- (010) Co4Ni surface (#71), film thickness 3.5 Å: HSE06 (remark: doubtful: the cells may be in different spin or electronic states, so their differences needn't come from the stated change) DOS within ~0.2 eV of EF 0.250 states/eV per atom, spin polarisation of the electronic states near the Fermi level -9.23 %, largest local spin magnetic moment μ_spin 2.219 μB
- (100) Ni5Ga2Sb surface (#139), film thickness 3.7 Å: PBEsol (remark: doubtful: the average over energy may be far from the value at the Fermi level itself, and can even change the other way) DOS within ~0.2 eV of EF 0.606 states/eV per atom
- (10-11) Sc2Hf3N4 surface (#164), film thickness 8.1 Å: HSE06 DOS within ~0.2 eV of EF 0.323 states/eV per atom
- VSn2 (P6222): HSE06 DOS within ~0.2 eV of EF 0.251 states/eV per atom, spin polarisation of the electronic states near the Fermi level -39.99 %, largest local spin magnetic moment μ_spin 1.415 μB
- (10-10) Nb2Ru surface (#164), film thickness 11.7 Å: AM05 DOS within ~0.2 eV of EF 0.883 states/eV per atom
- Ti4AgZn (P4/mmm), (110) surface, 8.3 Å film: BEEF-vdW DOS within ~0.2 eV of EF 1.607 states/eV per atom
- TaNi5 (Cmmm): HSE06 DOS within ~0.2 eV of EF 0.425 states/eV per atom
- (10-10) Hf3Pt2NiAl3 surface (#189), film thickness 12.2 Å: optPBE-vdW (remark: doubtful) DOS within ~0.2 eV of EF 0.580 states/eV per atom
- (11-20) MgCo4Ga3 surface (#166), film thickness 8.1 Å: HSE06 DOS within ~0.2 eV of EF 0.421 states/eV per atom
- (100) TaIr2Cu surface (#139), film thickness 7.9 Å: HSE06 (remark: doubtful) DOS within ~0.2 eV of EF 0.476 states/eV per atom
- KCuFCl2 (#140): r2SCAN DOS within ~0.2 eV of EF 0.220 states/eV per atom
- (010) FePd5 surface (#65), film thickness 17.2 Å: HSE06 DOS within ~0.2 eV of EF 0.443 states/eV per atom, spin polarisation of the electronic states near the Fermi level -56.85 %, largest local spin magnetic moment μ_spin 3.841 μB